Simulation summary

Compound	Symmetry	Functional	Calculated bandgap [eV]
In3AlGa2Zn3O12	Cm, No. 8	DFT (PBE)	1.31